DFT results

Co3CuAl2 (P3m1), (11-20) surface, 3.9 Å film by r²SCAN => net spin moment 0.90 μB/atom
cadmium nickel fluoride (CdNiF4) (#65), (100)-oriented surface, d_slab = 10.4 Å by PBEsol => net spin moment 0.33 μB/atom
iron germanide (Fe4Ge) (#87), (110)-oriented surface, d_slab = 13.1 Å by HSE06 => net spin moment 2.25 μB/atom
ordered Hf0.8Zr0.2Co (#123), (110)-oriented surface, d_slab = 6.6 Å by PBEsol (remark: doubtful) => net spin moment 0.00 μB/atom
CoC4N2H8O4 (#12) by HSE06+D3 => net spin moment 0.16 μB/atom
cesium gold manganese bromide (Cs2AuMnBr6) (#139), (100)-oriented surface, d_slab = 11.6 Å by PBEsol => net spin moment 0.40 μB/atom
intermetallic LaY2Mn4Sn4 (#71) by r²SCAN => net spin moment 1.44 μB/atom
cesium scandium manganese bromide (CsScMnBr6) (#149), (11-20)-oriented surface, d_slab = 13.6 Å by HSE06 => net spin moment 0.56 μB/atom